With PBEsol, we obtain for Pb₆SSe₃Te₂ (space group No. 6) (under uniaxial strain of +3% in the [001] direction, other dimensions fixed) a mean distance to the nearest neighbour of 3.068 Å, a shortest distance from Se to its first shell of neighbours of 3.062 Å and a longest distance from Se to its first shell of neighbours of 3.159 Å.
With SCAN, we obtain for Sn₂S₃Se (space group No. 6) (fixed W₂S₃Se cell) a density of states within about 0.2 eV of the Fermi level of 0.307 states/eV per atom.